Calculated properties

According to r²SCAN, a Zn atom (bonded to 4 O; 3.92 Å from the defect) at interstitial H (charge +1; as a hydroxyl; nearest metals Zn at 2.4 Å, Zn at 2.4 Å, Zn at 2.5 Å, Zn at 2.6 Å and Zn at 2.8 Å) in a-GaZnO (Ga:Zn = 1:5) (remark: such values missed their lab check; a learned potential made the glass; includes a lasting rearrangement of the glass; the sign means little, as η is near 1) has a C_Q (e²qQ/h) of ⁶⁷Zn of 17.9 MHz and a quadrupolar asymmetry parameter ηQ of 0.97.